Simulation summary

According to r2SCAN+rVV10, Ga3Se4 (Cc) has a calculated least direct gap of 1.81 eV. At the r2SCAN+rVV10 level, SbSe3 (C2) shows a calculated least direct gap of 0.60 eV. According to HSE06, Sr2LaTaO6 (P2_1) has a calculated least direct gap of 5.97 eV and a calculated band gap with spin-orbit coupling of 5.76 eV. According to HSE06, Mg19SbCN9S2 (P6_3/mmc) has a calculated least direct gap of 1.54 eV. At the HSE06 level, Rb2PdSe2 (Immm) shows a calculated least direct gap of 2.48 eV. According to HSE06, Sr2CaH6 (Pnma) has a calculated least direct gap of 4.11 eV. According to r2SCAN, AgSiF6 (P-1) has a calculated least direct gap of 1.11 eV. At the r2SCAN+rVV10 level, GeAs2S5 (P-1) shows a calculated least direct gap of 2.40 eV. According to r2SCAN+U+rVV10, LaVF7 (P-1) has a calculated least direct gap of 1.46 eV. At the r2SCAN+rVV10 level, Ba2CuZrN3 (P21/c) shows a calculated least direct gap of 0.83 eV. At the r2SCAN level, Rh(BF4)F2 (P-1) shows a calculated least direct gap of 1.53 eV. At the r2SCAN+rVV10 level, Mg2HgO3 (C2/m) shows a calculated least direct gap of 2.57 eV.